β-Ga2O3/β-Al1.25In0.25Ga0.5O3 on β-Al0.5Ga1.5O3(001)
functional: a dielectric-dependent hybrid with spin–orbit coupling
barrier height for electrons going from β-Ga2O3 to β-Al1.25In0.25Ga0.5O3: 0.651 eV
theoretical energy gap of β-Ga2O3: 5.15 eV
theoretical energy gap of β-Al1.25In0.25Ga0.5O3: 6.00 eV